Calculated properties

According to rev-vdW-DF2, BO on the (10-15) surface of ruthenium has a minimum adsorbate–surface B–Ru distance of 2.17 Å, a minimum adsorbate–surface O–Ru distance of 2.21 Å and a B–O bond length in the adsorbate of 1.35 Å.